Calculated properties

Calculations on the gas-phase reaction NbMe5 → NbMe4 + Me with r²SCAN-D4//PBE0-D3(BJ) (remark: not checked against measurements) yield a ΔH_diss(298 K) of the bond of 185.2 kJ mol⁻¹.

Calculations on the gas-phase reaction InCl3(thf) → InCl3 + THF (thf: tetrahydrofuran) with CCSD(T)//PBE0-D3(BJ) yield a ΔH_diss(298 K) of the bond of 114.2 kJ mol⁻¹.